DFT results

Zr7PS12 (R-3, rhombohedral) | r2SCAN | bare plasma frequency ω_pl 1.65 eV | root-mean-square Fermi velocity 2.88 ×10⁵ m/s | λ × ρ_0 55.0 ×10⁻¹⁶ Ω m² | lowest free-carrier plasma energy 1.53 eV | ħω_p (max) 1.70 eV | resistivity × MFP along the best axis 51.6 ×10⁻¹⁶ Ω m²
GaY4GeN (Cmcm, orthorhombic) | r2SCAN | bare plasma frequency ω_pl 1.34 eV | root-mean-square Fermi velocity 3.80 ×10⁵ m/s | λ × ρ_0 115 ×10⁻¹⁶ Ω m² | lowest free-carrier plasma energy 1.13 eV | ħω_p (max) 1.67 eV | resistivity × MFP along the best axis 83.9 ×10⁻¹⁶ Ω m²
YSi (Pnma) | r2SCAN | bare plasma frequency ω_pl 3.62 eV | root-mean-square Fermi velocity 4.92 ×10⁵ m/s | λ × ρ_0 18.9 ×10⁻¹⁶ Ω m² | lowest free-carrier plasma energy 2.33 eV | ħω_p (max) 5.17 eV | resistivity × MFP along the best axis 9.44 ×10⁻¹⁶ Ω m²
GaCaGe (Pnma, orthorhombic) | r2SCAN | bare plasma frequency ω_pl 3.60 eV | root-mean-square Fermi velocity 6.21 ×10⁵ m/s | λ × ρ_0 26.1 ×10⁻¹⁶ Ω m² | lowest free-carrier plasma energy 2.30 eV | ħω_p (max) 4.38 eV | resistivity × MFP along the best axis 19.2 ×10⁻¹⁶ Ω m²
Pd3Co (I4/mmm, tetragonal) | r2SCAN | bare plasma frequency ω_pl 5.42 eV | root-mean-square Fermi velocity 3.98 ×10⁵ m/s | λ × ρ_0 9.00 ×10⁻¹⁶ Ω m² | lowest free-carrier plasma energy 4.66 eV | ħω_p (max) 5.76 eV | resistivity × MFP along the best axis 8.05 ×10⁻¹⁶ Ω m²
Ir2RhMg (Imm2, orthorhombic) | r2SCAN | bare plasma frequency ω_pl 5.59 eV | root-mean-square Fermi velocity 6.03 ×10⁵ m/s | λ × ρ_0 10.2 ×10⁻¹⁶ Ω m² | lowest free-carrier plasma energy 3.69 eV | ħω_p (max) 7.19 eV | resistivity × MFP along the best axis 6.54 ×10⁻¹⁶ Ω m²
SnZn2Ca2 (Immm, orthorhombic) | r2SCAN | bare plasma frequency ω_pl 4.26 eV | root-mean-square Fermi velocity 6.71 ×10⁵ m/s | λ × ρ_0 19.8 ×10⁻¹⁶ Ω m² | lowest free-carrier plasma energy 3.35 eV | ħω_p (max) 5.23 eV | resistivity × MFP along the best axis 14.8 ×10⁻¹⁶ Ω m²
Zn8Y3 (Immm, orthorhombic) | r2SCAN | bare plasma frequency ω_pl 5.16 eV | root-mean-square Fermi velocity 5.87 ×10⁵ m/s | λ × ρ_0 11.7 ×10⁻¹⁶ Ω m² | lowest free-carrier plasma energy 4.69 eV | ħω_p (max) 5.98 eV | resistivity × MFP along the best axis 8.67 ×10⁻¹⁶ Ω m²